- BaPd2Ga (R-3m): HSE06 computed energy band gap 0.00 eV
- V2CAs2 (R-3m): rVV10 computed energy band gap 0.00 eV
- Au2Cu3Al2 (001) surface (C2/m), 12.6 Å thick: r²SCAN computed energy band gap 0.00 eV
- TiRh5Zn2 (I4/mmm): PBEsol computed energy band gap 0.00 eV
- TiV3 (100) surface (P4/nmm), 4.5 Å thick: HSE06 computed energy band gap 0.00 eV
- EuRhAl4SiGe (I4/mmm): r²SCAN computed energy band gap 0.00 eV
- ScGeSe (100) surface (P4/nmm), 5.5 Å thick: HSE06 computed energy band gap 0.00 eV
- zinc metasilicate (ZnSiO3) (R3m), (11-20) slab, 11.0 Å thick: HSE06 computed energy band gap 4.55 eV